Calculated properties

LiO$_4$Br, two-dimensional crystal | HSE06 | calculated smallest direct gap 5.725 eV
BiScO3 (space group P4mm) | PBEsol | calculated band gap 1.29 eV
Nb$_6$PtPd (space group P4/mmm), -1% biaxial strain in the (110) plane | PET-OMAD-S (machine-learned potential) | volume 16.7 Å³/atom
ordered Ge$_{0.2}$Si$_{0.8}$C (space group R3m) | PET-OMat-S (machine-learned potential) | energy of formation -0.13 eV/atom
ordered Sn$_{0.5}$Ge$_{0.5}$Se$_{0.25}$S$_{0.5}$Te$_{0.25}$ (space group Pm), +1.6% uniaxial strain along [001] | rev-vdW-DF2 | lattice constant a 4.630 Å | lattice constant b 3.986 Å | lattice constant c 11.34 Å | density 5.184 g/cm³ | mean distance to the nearest neighbour 2.596 Å | shortest distance from Te to its first shell of neighbours 2.883 Å
2H-InAs | GFN1-xTB (tight binding) | transverse speed of sound in a polycrystal 1.631 km/s | elastic Debye temperature 180.1 K; vs measured: InAs (F-43m): transverse speed of sound 2.35 km/s; InAs (zinc blende, F-43m): Debye temperature 247 K
ordered Cd$_{0.5}$Zn$_{0.5}$O (space group P3m1), -1.5% biaxial strain in the (0001) plane | PBE | lattice constant a 3.363 Å | lattice constant c 17.37 Å | density 6.141 g/cm³ | mean distance to the nearest neighbour 2.050 Å | shortest distance from O to its first shell of neighbours 1.958 Å | longest distance from O to its first shell of neighbours 2.209 Å
TaSbO$_5$ (space group Pm), at 6 GPa | r²SCAN (remark: doubtful) | calculated band gap 2.59 eV
cubic ZrO$_2$ (space group Fm$\bar{3}$m) | SevenNet-0 (machine-learned potential) | energy relative to the Pca21 structure 43.09 meV/atom
ordered HfMo$_{0.5}$W$_{0.5}$Si$_4$ (space group C222) | MACE-MPA-0 (machine-learned potential) | bulk modulus 186 GPa
Ta$_2$FeNiS$_2$ (space group Pm) | PBEsol (remark: doubtful: the gap is so narrow that the bands may be crossed or inverted) | calculated smallest direct gap 0.486 eV
ordered PbZr$_{0.5}$Ti$_{0.5}$O$_3$ (space group P4mm) | BLYP | calculated band gap 1.89 eV